{"formula": "SbTe2", "sg": "P-3m1, no. 164", "xc": "r²SCAN", "electron-phonon resistivity at 300 K [μΩ cm]": 65.6}